Simulation summary

| Formula | Symmetry | Case | Functional | E_strain [meV/atom] | Average in-plane stress (tensile positive) [GPa] |
|---|---|---|---|---|---|
| In2Al2BP5 | Cm, monoclinic | (010) biaxial strain, ε = +2.4% | PET-MAD-S 1.6 (machine-learned potential) | 13.13 | 4.214 |
| FePd7 | Fm-3m, cubic | (110) biaxial strain, ε = +1.5% | PBEsol | 6.192 | 4.662 |